Simulation summary

compound  symmetry  method  remark  result
F-43m AlP(111)B/Fm-3m Na2O(111), lattice match 3  -  r2SCAN+rVV10  -  interface separation energy 1.57 J m⁻²; shortest interatomic distance across the interface 1.70 angstrom; interface dipole (ID) 2.03 eV
P63/mmc Dy(10-11)/I-42d AgAlSe2(101)  -  r2SCAN+rVV10  this method failed a lab check: work of separation  interface separation energy 2.33 J m⁻²
Fm-3m SrF2(110) on P41212 SiO2(100), fit 2  -  r2SCAN+rVV10  -  shortest interatomic distance across the interface 1.61 angstrom
Ba3Hf2O7  I4/mmm  r2SCAN meta-GGA  -  bulk modulus 135 GPa
P6/mmm ThIr5(10-10)/Cmc21 SrBi2Ta2O9(110)  -  r2SCAN+rVV10  -  shortest interatomic distance across the interface 2.10 angstrom; interface dipole (ID) -0.220 eV
Fm-3m ThO2(110)/R-3m SrCN2(01-12)  -  r2SCAN+rVV10 with HSE06 band edges  -  valence band lineup (film measured from the substrate) -1.59 eV; conduction band lineup (film measured from the substrate) 0.0314 eV
Fm-3m KF(100)/P-31m CaSb2O6(10-12)  -  r2SCAN+rVV10 with HSE06 band edges  -  valence band lineup (film measured from the substrate) -1.11 eV; conduction band lineup (film measured from the substrate) 2.49 eV
monolayer MoSe2 on Ag(111)  -  r2SCAN+rVV10 with HSE06 band edges  this method failed a lab check: a barrier's change between two contacts, against spectra  n-type barrier height 0.438 eV; p-type barrier height 1.37 eV
Fm-3m TiN(100) on Pnnm OsP2(101)  -  r2SCAN+rVV10  -  shortest interatomic distance across the interface 2.51 angstrom; interface dipole (ID) -2.37 eV
Cu2Mg3(AsO4)3  C2/c  r2SCAN+rVV10  -  E_form -1.87 eV/atom
Cmme Pb2OClF(010) on Fm-3m PbS(100)  -  r2SCAN+rVV10  -  interface separation energy 0.324 J m⁻²; shortest interatomic distance across the interface 2.91 angstrom; interface dipole (ID) 0.0379 eV
Fm-3m NbN(100)/Pm-3m YMg(100)  -  r2SCAN+rVV10  -  interface separation energy 2.15 J m⁻²; shortest interatomic distance across the interface 2.26 angstrom; work function of the film minus that of the substrate 0.323 eV